DFT results

| Compound | Symmetry | System | Theory | Atomic volume [Å³/atom] |
|---|---|---|---|---|
| MnNi3Y2Ge4 | P-4m2, tetragonal | ε_biax = -2.4% in the (001) plane | MACE-MPA-0 (machine-learned potential) | 16.3 |